{"compound": "Li6UO6 (hexalithium uranate)", "space_group": "R-3m", "system": "(0001) in-plane biaxial strain of +3%, no out-of-plane cell relaxation", "method": "TASK", "remark": "doubtful", "direction-averaged hole mass mh (harmonic mean) [m_0]": 2.576}
{"compound": "LiAlO2", "space_group": "P63/mmc", "method": "MS-PBEl", "direction-averaged hole mass mh (harmonic mean) [m_0]": 1.182}
{"compound": "C6H6N2OS2", "space_group": "P21", "method": "LDA", "direction-averaged hole mass mh (harmonic mean) [m_0]": 3.936}
{"compound": "K2TaNbO6", "space_group": "Cm", "system": "uniaxial strain ε = +2% along [001]", "method": "r2SCAN", "remark": "doubtful", "direction-averaged hole mass mh (harmonic mean) [m_0]": 1.639}
{"compound": "CsAgO2", "space_group": "Pmmm", "method": "LDA (VWN)", "remark": "doubtful", "direction-averaged hole mass mh (harmonic mean) [m_0]": 1.919}
{"compound": "SnPb3O6", "space_group": "R3", "method": "optPBE-vdW", "direction-averaged hole mass mh (harmonic mean) [m_0]": 1.265, "GH [GPa]": 23.48, "Hill-averaged Young's modulus [GPa]": 60.67, "C11 [GPa]": 141.0, "C12 [GPa]": 70.99}
{"compound": "Mg2GeO4 (magnesium orthogermanate)", "space_group": "C2/m", "system": "keeping the Mg2SnO4 lattice", "method": "PBEsol", "remark": "doubtful: a control may not isolate what it is meant to, or may not be quite as described", "direction-averaged hole mass mh (harmonic mean) [m_0]": 2.528, "median of the optical transition energies [eV]": 9.413}
{"compound": "C4H12Cl2CoN20", "space_group": "P4nc", "method": "r²SCAN+rVV10", "remark": "doubtful", "direction-averaged hole mass mh (harmonic mean) [m_0]": 1.438}
{"compound": "ordered Hf0.5Zr0.5O2", "space_group": "P-4m2", "method": "PBEsol", "remark": "doubtful", "direction-averaged hole mass mh (harmonic mean) [m_0]": 1.682}
{"compound": "C6H6BrN", "space_group": "P21/m", "system": "at a pressure of 3 GPa", "method": "HSE06+D3(BJ)", "remark": "doubtful", "direction-averaged hole mass mh (harmonic mean) [m_0]": 3.034}
{"compound": "YbH4P2", "space_group": "I41/amd", "method": "PBEsol", "remark": "4f levels left out", "direction-averaged hole mass mh (harmonic mean) [m_0]": 0.564}
{"compound": "Li2AgF3", "space_group": "P-3m1", "method": "PBEsol", "remark": "doubtful", "direction-averaged hole mass mh (harmonic mean) [m_0]": 2.867}
{"compound": "Mg5S2SeTe2", "space_group": "Cm", "method": "r2SCAN", "direction-averaged hole mass mh (harmonic mean) [m_0]": 0.617}
{"compound": "In2B3N5", "space_group": "I-4m2", "system": "at a pressure of 8 GPa", "method": "r2SCAN", "remark": "doubtful", "direction-averaged hole mass mh (harmonic mean) [m_0]": 0.526}
{"compound": "Mg2Zn5S5Se2", "space_group": "R3m", "method": "PBEsol", "direction-averaged hole mass mh (harmonic mean) [m_0]": 0.404}
{"compound": "ordered GaTe0.25Se0.75", "space_group": "Cm", "system": "uniaxial strain ε = +0.8% along [010]", "method": "r²SCAN+D3(BJ)", "direction-averaged hole mass mh (harmonic mean) [m_0]": 0.305, "E(ε) − E(0) [meV atom⁻¹]": 0.405, "uniaxial tensile stress (negative in compression) [GPa]": 0.665}
{"compound": "Ba2La2Cu2Se3S3", "space_group": "Pm", "system": "(001)-plane biaxial strain: +3%", "method": "r2SCAN", "remark": "doubtful", "direction-averaged hole mass mh (harmonic mean) [m_0]": 2.423}
{"compound": "PbZn5S5Se", "space_group": "P3m1", "method": "PBEsol", "direction-averaged hole mass mh (harmonic mean) [m_0]": 0.530}
{"compound": "TiSnPtS6", "space_group": "R3", "system": "(0001)-plane biaxial strain: +2%", "method": "rev-vdW-DF2", "remark": "doubtful: the gap is so narrow that the bands may be inverted", "direction-averaged hole mass mh (harmonic mean) [m_0]": 0.959}
{"compound": "Cs2PbTe2", "space_group": "Ibam", "system": "-1.2% biaxial strain in the (001) plane", "method": "r2SCAN", "remark": "doubtful", "direction-averaged hole mass mh (harmonic mean) [m_0]": 1.016}
{"compound": "Sr3HfZrO7", "space_group": "I4mm", "method": "PBEsol", "direction-averaged hole mass mh (harmonic mean) [m_0]": 1.358}
{"compound": "Ga5Al2N7", "space_group": "Imm2", "system": "Imm2 ordering, 29% unlike pairs", "method": "PBEsol", "direction-averaged hole mass mh (harmonic mean) [m_0]": 0.669}
{"compound": "Cd4HgSTe4", "space_group": "Cm", "method": "GLLB-SC", "direction-averaged hole mass mh (harmonic mean) [m_0]": 0.157}
{"compound": "CaAlNO", "space_group": "Pca21", "method": "PBEsol", "direction-averaged hole mass mh (harmonic mean) [m_0]": 1.585}